Simulation summary

- amorphous InGaZnO4 of low density (5.24 g/cm³), Zn atom (neighbours O at 1.92, 1.92, 1.97 and 2.07 Å; nearest metal Zn at 2.92 Å), defect-free, quenched sample 5: r2SCAN meta-GGA (remark: not checked against measurements; a learned potential made the glass) initial-state Zn 1s core-level shift (CLS) from the mean Zn binding energy in the defect-free film -0.27 eV